Cu$_4$In$_3$GaO$_8$ in C2/m
functional: MACE-MPA-0+D3(BJ) (machine-learned potential)
frequency of the lowest Γ-point optical mode (negative values denote imaginary frequencies): 57.42 1/cm